diamond (111) face with all top-layer carbon atoms singly terminated by hydrogen, cell's unreacted C-H bonds (12, held in place) around the step C-H* + SiMe3(NMe2) → C-SiMe3* + HNMe2, cell area 0.9 nm² / PBEsol Born charges (remark: not checked against measurements; rough, from few k-points) / combined infrared band strength of their stretches prior to the step, for polarisation normal to the surface: 153 km/mol
OH/H-terminated Ge(100)-(2×1) (one of each per dimer, all OH on the same side of the dimer row), cell's unreacted Ge-H bonds (4, held in place) around the step O-H* + SiMe3(NMe2) → O-SiMe3* + HNMe2, cell area 1.3 nm² / PBEsol Born charges (remark: not checked against measurements; the product may have lower forms; rough, from few k-points) / integrated molar absorption coefficient summed over their IR stretching bands (after the step, field normal to the surface): 68 km/mol
SiO<sub>2</sub>(101) (α-cristobalite, 4.9 single silanols/nm²), cell's unreacted O-H bonds (4, held in place) around the step O-H* + SiMe2(NMe2)2 → O-SiMe2(NMe2)* + HNMe2, cell area 1.6 nm² / PBEsol Born charges (remark: not checked against measurements; rough, from few k-points) / combined infrared band strength of their stretches prior to the step, for polarisation normal to the surface: 24 km/mol
hydroxyl-covered (0001) face of alpha-Al<sub>2</sub>O<sub>3</sub> with 15.3 bridged OH groups/nm², cell's unreacted O-H bonds (17, held in place) around the step O-HfCl3* + H2O → O-HfCl2(OH)* + HCl (earlier: HfCl4 binds at O-H and loses Cl as HCl), cell area 1.4 nm² / PBEsol Born charges (remark: not checked against measurements; the product may have lower forms; rough, from few k-points) / integrated molar absorption coefficient summed over their IR stretching bands (after the step, field normal to the surface): 290 km/mol
β-Si3N4(0001) with 6.0 NH2 and 6.0 NH per nm², cell's unreacted N-H bonds (19, held in place) around the step N-H* + SiMe3(NMe2) → N-SiMe2(NMe2)* + CH4, 1.5 nm² cell / PBEsol Born charges (remark: not checked against measurements; rough, from few k-points) / combined infrared band strength of their stretches prior to the step, for polarisation normal to the surface: 227 km/mol
(111) face of silicon with one hydrogen atom chemisorbed on each outermost atom, cell's unreacted Si-H bonds (8, held in place) around the step Si-H* + HfCl4 → Si-HfCl3* + HCl, cell area 1.2 nm² / PBEsol Born charges (remark: not checked against measurements; rough, from few k-points) / combined infrared band strength of their stretches prior to the step, for polarisation normal to the surface: 91 km/mol
H/Si<sub>0.5</sub>Ge<sub>0.5</sub>(100)-(2×1) with two H per dimer (one on each atom), cell's unreacted Ge-H bonds (3, held in place) around the step Si-H* + HfCl4 → Si-HfCl3* + HCl, cell area 1.2 nm² / PBEsol Born charges (remark: not checked against measurements; one random arrangement of the alloy; the product may have lower forms; rough, from few k-points) / integrated molar absorption coefficient summed over their IR stretching bands (after the step, field normal to the surface): 40 km/mol
NH<sub>2</sub>/H-terminated AlN(10-10) (one NH<sub>2</sub> on each surface Al, one H on each surface N), cell's unreacted N-H bonds (12, held in place) around the step N-H* + SiMe3(NMe2) → N-SiMe3* + HNMe2, cell area 0.9 nm² / PBEsol Born charges (remark: not checked against measurements; rough, from few k-points) / combined infrared band strength of their stretches prior to the step, for polarisation normal to the surface: 95 km/mol